* gas-phase reaction Hf(CH3O)3Cp + cyclo[NHSiH2NHSiH2] → Hf(NHSiH2NHSiH2OCH3)(CH3O)2Cp, second reactant: a molecular model of a silazane ring of two Si; surface modeled: silicon nitride: PBE0-D3(BJ)//ωB97X-D3(BJ) (remark: not checked against measurements; the new group bends back onto the metal, which a surface may not allow; a structure keeps a stray imaginary mode) reaction enthalpy at 298 K -99.2 kJ/mol
* gas-phase abstraction from Sn(CH3)4 by OH to form Sn(CH2)(CH3)3 and H2O: CCSD(T)//ωB97X-D3(BJ) reaction enthalpy at 298 K -67.1 kJ/mol
* the gas-phase protolysis WCl4I2 + HI → WCl3I3 + HCl: ωB97M-V//ωB97X-D3(BJ) (remark: this method missed its lab check on transition metals' reaction enthalpies) reaction enthalpy at 298 K 15.9 kJ/mol, Gibbs energy of reaction at 100 °C and 1 bar 12.3 kJ/mol, Gibbs energy of reaction at 200 °C and 1 bar 11.7 kJ/mol, Gibbs energy of reaction at 300 °C and 1 bar 11.1 kJ/mol, Gibbs energy of reaction at 400 °C and 1 bar 10.6 kJ/mol
* gas-phase ligand-exchange reaction AlH(C2H5)2 + BH3 → AlH2(C2H5) + BH2CH2CH3: CCSD(T)//ωB97X-D3(BJ) (remark: not checked against measurements) reaction enthalpy at 298 K -18.3 kJ/mol